bare Cu(111), MoO2Cl2 adsorbed on a full inhibitor layer of acetic acid (bound by AcOH → C2H3O2* + ½ H2; 6.7 per nm²), less one molecule per cell,, 1.48 nm² cell | r²SCAN+rVV10 (remark: a small barrier may precede the bound state; the inhibitors move aside, over an unknown barrier) | shortest distance from the molecule's O to the surface's Cu 1.93 angstrom | closest Mo···O contact, Mo of the molecule to O of an inhibitor 2.06 angstrom | h(Mo) of the precursor above the uppermost heavy atom of the unperturbed layer -0.9 angstrom | net charge of the adsorbed molecule by Bader charge analysis -0.71 e